| crystal | system | method | remark | E_seg relative to a substitutional site in bulk RhAl (negative if bound) [eV] |
|---|---|---|---|---|
| Mn substituting for Al at the Σ3 (111)[1-10] symmetric tilt grain boundary in CsCl-type RhAl | substituting on the most open Al site, one solute atom per 0.61 nm² | r²SCAN | not checked against measurements | 0.12 |